Si on Hf's site near the interface of monoclinic HfO2(001) on amorphous SiO2, 3.9 Å into the monoclinic HfO2 from interface 1, at a site bonded to 7 O by r2SCAN (remark: one site in one model; shallow levels aren't counted; includes a wider rearrangement of the stack) => stable charge state (E$_{F}$ at VBM of monoclinic HfO$_{2}$) 2 e, stable charge state for a Fermi level at the conduction band bottom of monoclinic HfO$_{2}$ -2 e